Computed values

crystal & symmetry & functional & remark & result \\
\hline
Y₂N & I4₁/amd, No. 141 & DFT (LDA) & - & near-Fermi-level density of states (DOS, window half-width ≈ 0.4 eV) 0.884 states/eV per atom \\
Al₃MnY₃Si₂ & P-62m, No. 189 & DFT-PBEsol & not the ground state & lattice parameter a 6.824 Å; unit-cell edge length c 4.171 Å; density 4.529 g/cm³; average distance from each atom to its closest neighbor 2.705 Å; average distance from Si to its 9 nearest neighbors 2.844 Å \\